Calculated properties

SbB3P2As2 (space group P3m1, no. 156) | r2SCAN+D3(BJ)-ATM+SOC | electronic DOS in a window of about ±0.2 eV centered on the Fermi energy 0.112 states/eV per atom